crystal  system  theory  remark  result
rock salt Al0.83Sc0.17N with Y on 4.17% of the cation sites  stress-free, one quasi-random Al38Sc8Y2N48 cell  r²SCAN+rVV10  not checked against measurements  lattice parameter a 4.175 Å
periodic (110) heterostructure of alternating SrTiO3 and SrHfO3 perovskite layers  1 and 1 cation planes in turn, stress-free, space group P21  HSE06 on r²SCAN+rVV10 geometries  not checked against measurements  calculated E_gap 4.5 eV
otherwise clean Si(001)-2×1, strained by +1.5% in its plane  reaction SiH2* → SiH* + H* (decomposition of an adsorbed fragment; the group's H moves to a surface Si atom that is two bonds from its site) bridging the two atoms of one dimer (Si and Si), 2.44 nm² cell  rev-vdW-DF2//r²SCAN+rVV10  not checked against measurements; the path was followed in a higher electronic state  E_rxn 0.14 eV
reaction CH2FCF2(g) + e⁻ → CF2(g) + CH2F⁻(g)  parent molecule: 1,1,2-trifluoroethyl radical  B2GP-PLYP-D3(BJ)//ωB97X-D3(BJ)  not checked against measurements  0 K thermochemical threshold energy 2.35 eV
gas-phase reaction Zr(NMe2)3(NEtMe) → Zr(NMe2)3 + NEtMe  -  a collision-limit estimate on ωB97M-V//PBE0-D3(BJ)  not checked against measurements  upper-limit estimate of log10(k∞ / s⁻¹) at T = 200 °C -21.2; upper-limit estimate of log10(k∞ / s⁻¹) at T = 300 °C -14.0; upper-limit estimate of log10(k∞ / s⁻¹) at T = 400 °C -9.0
ring fragment cyclo[CH(CH2CH3)CH2CH2CH2CH2] adsorbed on the Si-terminated CoSi2(111) facet  -  RPBE//rev-vdW-DF2  the same calculation in rev-vdW-DF2 missed its lab check  Ead (negative = bound) 0.28 eV; formation energy relative to CH4(g) and H2(g) 5.95 eV
N at the Σ13(431)[-111] symmetric tilt GB in bcc Mo  interstitial, 0.99 solute atoms per nm²  r2SCAN meta-GGA  -  d_min(N-Mo) 2.09 Å; Bader charge qB of the N impurity -1.51 e; extra boundary-normal displacement of the grains compared with the clean boundary (positive = expansion) 0.02 Å
amorphous In-Ga mixed oxide with a molar In-to-Ga ratio of 1:5  O atom (bonded to 3 Ga at 1.88 to 2.04 Å), defect-free, quenched sample 2  HSE06 on r²SCAN geometries  such values missed their lab check; a learned potential made the glass  ¹⁷O quadrupolar coupling constant C_Q 3.78 MHz
amorphous In-Zn mixed oxide with a molar In-to-Zn ratio of 1:1  Zn atom (bonded to 4 O; 3.43 Å from the defect) at an O vacancy holding two H (charge +2; as one H on metal and a hydroxyl; the missing O was bonded to 4 In; nearest metals In at 2.0 Å, In at 2.1 Å, In at 2.4 Å, In at 2.6 Å and In at 3.5 Å)  HSE06 on r²SCAN geometries  such values missed their lab check; a learned potential made the glass  ⁶⁷Zn quadrupolar coupling constant C_Q 13.0 MHz
chlorine at the Σ9 (221)[1-10] symmetric tilt grain boundary in fcc copper  one solute atom per 0.77 nm²  DFT (PBEsol)  the same calculation in r2SCAN missed its lab check  segregation energy at the preferred site with respect to the substitutional position in bulk Cu (negative = exothermic) -0.70 eV
Mn substituting for Sc at the Σ5 (310)[001] symmetric tilt grain boundary in L12 Al3Sc  0.95 solute atoms per nm²  PBEsol + Landauer transport  the same calculation in r2SCAN missed its lab check on pure metals' clean boundaries; what a magnetic solute adds depends strongly on the functional; may not be converged  increase in resistance-area product over the clean boundary 0.21 fΩ m²; ASR (area-specific resistance) 1.97 fΩ m²; average probability of electron reflection 53.4 %; ballistic Landauer conductance per unit area 0.2709 ×10¹⁵ S/m²
0.25 ML O(hcp)/Ru(0001)-(2×2)  C atom (in C2H6NSi; bonded to 3 H and N; one of 2 alike) of reacted SiH3(NMe2) (split into C2H7NSi (on Ru) and 2 × H (on Ru)), coverage 0.99 per nm²  RPBE ΔSCF on r²SCAN+rVV10 geometries  not checked against measurements; other products may be lower; the hole is probably overscreened in this small cell  core-level C 1s binding-energy shift (relative to C bonded to 3 H and N in gaseous SiH3(NMe2), after adding the adsorbate-free surface's work function) -0.43 eV
α-cristobalite SiO2(101) with 4.9 single silanols per nm²  C atom (in C9H17N2O3Zr; bonded to H, 2 C and Zr; one of 5 alike) of the adsorbed product of the step O-Zr(C5H5)(NMe2)2* + O3 → O-Zr(C5H5)(NMe2)(NMeCH2-OOOH)* (earlier: ZrCp(NMe2)3 binds at O-H and loses NMe2 as HNMe2), coverage 0.61 per nm²  r²SCAN ΔSCF on r²SCAN+rVV10 geometries  not checked against measurements; the product may have lower forms  core-level C 1s binding-energy shift (relative to C bonded to H, 2 C and Zr in gaseous ZrCp(NMe2)3) 0.64 eV; initial-state part of the C 1s shift (relative to C bonded to H, 2 C and Zr in gaseous ZrCp(NMe2)3) 1.11 eV; final-state (screening) part of the C 1s shift (relative to C bonded to H, 2 C and Zr in gaseous ZrCp(NMe2)3) -0.47 eV
wurtzite gallium(III) nitride  B at an interstitial site, charge +3, no free-carrier scattering, 1e20 defects/cm³, 300 K, relaxation-time approximation  PBEsol (partly with r²SCAN force constants) + T-matrix and Boltzmann transport  the same calculation in r2SCAN missed its lab check on dopants that give free carriers; the defect's scattering is probably a little low; from a small supercell, whose images affect the defect strongly; rough, as an atom is too loosely held to be harmonic; the force constants are rough  upper cutoff frequency for 50% of the cumulative phonon thermal conductivity 3.9 THz; phonon mean-free-path threshold below which 50% of heat conduction occurs 48 nm
yttrium interstitial in amorphous Ti42C17N41  relaxed from the largest voids, mean over sites  PBEsol on r²SCAN geometries  not checked against measurements; a learned potential made the glass  formation energy in the Y-rich limit (bulk Y reference) -3.45 eV
product complex of the vapor-phase ligand redistribution RuCl4 + AlH3 → RuHCl3 + AlH2Cl  singlet  r²SCAN-D4//ωB97X-D3(BJ)  not checked against measurements; a ground state's spin is unsure  enthalpy relative to the separated reactants at 298 K -299.8 kJ mol⁻¹
gas-phase EI fragmentation pathway Fe(CO)3(N2) + e⁻ → [Fe(CO)3]⁺ + N2 + 2e⁻  -  B2GP-PLYP-D3(BJ)//ωB97X-D3(BJ)  not checked against measurements; spin-contaminated  0 K thermochemical threshold energy 7.67 eV
hafnon (hafnium orthosilicate)  Si-on-Hf antisite, in its lowest form at each charge  DD-r²SCAN  not checked against measurements  Ω_rel for q = -2 with EF at the valence-band maximum 10.5 Å3; relaxation volume for q = -2, EF at the CBM 2.7 Å3; ∂E^f/∂ε_biax, (001) plane, tensile ε > 0, q = -2, EF = VBM -196 meV/%; minimum ∂E_form/∂ε over orientations, uniaxial tension along [100] with lateral relaxation, charge state -2, Fermi level at Ev -99 meV/%; max. dE_f/dε over orientations (uniaxial stress ∥ [100], tensile ε > 0, q = -2, EF = E_VBM) -87 meV/%
bare non-crystalline InGaZnO4  surface O atom (bonded to Ga and 3 In; 2.9 Å below the adsorbate-free surface's top heavy atom) beside reacted HF (split into F (on In and Zn) and H (on O)), coverage 0.86 per nm²  PBEsol ΔSCF on r²SCAN+rVV10 geometries  its lab check passed, but had no case like this; one small patch, and a learned potential made the glass; other products may be lower  binding energy Eb of the oxygen 1s level with respect to the vacuum level of the surface without adsorbates (calibrated to one measured line) 536.49 eV; O 1s binding energy shift relative to the substrate peak 0.41 eV
MnO2⁻ + Cl dissociation channel of isolated MnO2Cl⁻  -  ωB97M-V//ωB97X-D3(BJ)  not checked against measurements; unsure, as CCSD(T) disagrees; the double hybrid and the other functionals disagree; a ground state's spin is unsure  fragmentation energy at 0 K 4.20 eV
K + Zn system (two neutral atoms in free space)  lowest electronic state found, relative to the separate atoms  scalar-relativistic PBE0  not checked against measurements  interatomic potential at 1.8 Å 5.783 eV; interatomic potential at 2 Å 3.526 eV; interatomic potential at 2.2 Å 2.187 eV; interatomic potential at 2.4 Å 1.267 eV; interatomic potential at 2.6 Å 0.688 eV; interatomic potential at 2.8 Å 0.332 eV
amorphous 2:1:1 indium-gallium-zinc oxide  O atom (bonded to 2 In and 1 Ga; 3.79 Å from the defect) at an O vacancy holding one H (charge +1; as H on metal; the missing O was bonded to 4 In; nearest metals In at 2.0 Å, In at 2.3 Å, In at 2.5 Å, In at 2.7 Å and In at 3.6 Å)  r2SCAN meta-GGA  such values missed their lab check; a learned potential made the glass  ¹⁷O quadrupolar coupling constant C_Q 3.63 MHz; η (EFG) 0.45
gaseous CrOCl3  name: trichlorooxochromium  binary-encounter-Bethe (BEB) theory on Hartree-Fock orbitals with an ωB97M-V threshold  not checked against measurements; its ionization threshold is unsure; Hartree-Fock's electronic state may differ from DFT's  total electron-impact ionization cross section at 12 eV 0.0913 Å²; total electron-impact ionization cross section at 15 eV 0.985 Å²; total electron-impact ionization cross section at 20 eV 3.83 Å²; total electron-impact ionization cross section at 30 eV 7.88 Å²; total electron-impact ionization cross section at 50 eV 11.5 Å²; total electron-impact ionization cross section at 70 eV 12.3 Å²
rhombohedral lanthanum aluminum oxide  Mg replacing Al, in its lowest form at each charge  HSEsol  rough, as the host's stress is far from linear; not checked against measurements  dε(0/-1)/dP, referenced to the VBM -2 meV/GPa; pressure derivative of the (0/-1) level depth below the conduction-band minimum -9 meV/GPa
amorphous 5:1:6 indium-gallium-zinc oxide  O atom (bonded to 1 In and 3 Zn; 3.84 Å from the defect) at interstitial H (charge +1; as a hydroxyl; nearest metals In at 2.5 Å, In at 2.7 Å, In at 2.7 Å, Zn at 2.8 Å and Zn at 3.0 Å)  r2SCAN meta-GGA  not checked against measurements; a learned potential made the glass; without the cell's charged background, about 0.2 eV higher per unit of positive charge; with the core hole its sign may differ  O 1s XPS binding energy shift (initial-state approximation) referenced to the mean of all O sites in the defect-free film 0.60 eV; initial-state ΔBE(O 1s) vs. the same atom without the defect 0.56 eV
amorphous Ga2O3 (a-Ga2O3)  O atom (bonded to 3 Ga; 3.97 Å from the defect) at interstitial H (charge +1; as a hydroxyl; nearest metals Ga at 2.5 Å, Ga at 2.6 Å, Ga at 2.6 Å, Ga at 3.2 Å and Ga at 3.3 Å)  r2SCAN meta-GGA  not checked against measurements; a learned potential made the glass; without the cell's charged background, about 0.2 eV higher per unit of positive charge; with the core hole its sign may differ  O 1s XPS binding energy shift (initial-state approximation) referenced to the mean of all O sites in the defect-free film 0.31 eV; initial-state ΔBE(O 1s) vs. the same atom without the defect -0.05 eV
gaseous ZrO  name: zirconium monoxide  PBE0-D3(BJ)//ωB97X-D3(BJ)  not checked against measurements; a ground state's spin is unsure  vertical electron affinity 1.10 eV; adiabatic electron affinity 1.13 eV
NiAs-type IrSn  -  r2SCAN meta-GGA  not checked against measurements  squared Drude plasma frequency (ħω_p)² along a 48.6 eV²; square of the intraband plasma energy along the c axis 27.6 eV²
loss of one H atom from adsorbed RuH2(PF3) to the surface, forming RuH(PF3)* and H*, on Al-terminated RuAl(100)  -  harmonic transition-state theory on RPBE//rev-vdW-DF2  -  200 °C forward rate constant, log10(k/s⁻¹) 2.5; 300 °C forward rate constant, log10(k/s⁻¹) 4.5; 400 °C forward rate constant, log10(k/s⁻¹) 5.9; lg(k_rev/s⁻¹) at 300 °C, site-normalised, unit coverages 10.0
unsupported (-111) nanosheet comprising 6 cationic layers of m-ZrO2 (P21/c)  bare, doped with 1 Sr for Zr and 1 O vacancy per 44 Å² cell, dopants in the second cation layer  r²SCAN on r²SCAN+rVV10 geometries  not checked against measurements  solution energy relative to rock-salt SrO and monoclinic ZrO2 1.168 eV per Sr; doping-induced change in the vacuum level difference (dopant-side surface minus opposite surface) -0.17 eV
ZrO2:Er (Pca2₁, 6.25% cation-site substitution, 1.56% of O sites vacant for charge balance)  (111) film at -2% biaxial strain, one quasi-random Zr30Er2O63 cell, single domain, axis 1 the long one and 3 along the polarization as counted from fluorite  r2SCAN meta-GGA  not checked against measurements  e33 piezoelectric coefficient -1.70 C/m2; e31 piezoelectric coefficient -0.92 C/m2; e32 piezoelectric coefficient -1.89 C/m2; e15 piezoelectric coefficient -0.10 C/m2; e24 piezoelectric coefficient 0.80 C/m2
dissociation of an isolated SeOF molecule into SeO and F⁻ upon capture of a free electron  -  r²SCAN-D4//ωB97X-D3(BJ)  not checked against measurements  0 K thermochemical threshold energy 0.16 eV